DFT results

When charge-compensated Al-doped tetragonal Hf0.5Zr0.5O2 (P42/nmc) with Al on 12.5% of cation sites and vacancies on 3.12% of O sites (coherent with the (111) plane of the polar phase at +2% biaxial strain, in its own most stable orientation, one SQS supercell (Hf14Zr14Al4O62)) is calculated with r2SCAN+rVV10 (remark: the tetragonal cell is distorted, and is tetragonal only on average), the effective coordination number of O is 3.0 and the mean bond length of O is 2.086 Å.

We ran r2SCAN+rVV10 on a free-standing (100) film of 6 cation layers cut from β (C2/m) Ga2O3 (indexed on a 12.2 × 3.0 × 5.8 Å cell, 2×1 cell, with 4 H2O taken up on each face per 35 Å² cell) (remark: not checked against measurements) and found that its spacing between cation layers 1 and 2 (counted from the surface, mean of both faces) is 2.976 Å, its spacing between cation layers 2 and 3 (counted from the surface, mean of both faces) is 2.979 Å and its spacing between cation layers 3 and 4 (counted from the surface, mean of both faces) is 2.967 Å.

We ran r2SCAN+rVV10 on the reaction SbH3(g) → SbH2* + H* (dissociative adsorption) at two top atoms that surface each other across a trough (bare Si and bare Si) on H-covered Si(110) surface, apart from the reacting sites (1.25 nm² surface cell) and found that its length of the new Sb-Si bond in the product is 2.62 Å and its length of the new H-Si bond in the product is 1.49 Å.

We ran PBEsol on rescaled r2SCAN geometries on a free-standing (100) nanofilm (thickness 1.73 nm) of molybdenum (Im-3m) (11-layer slab) and found that its density of states at the Fermi level is 0.769 states/(eV atom).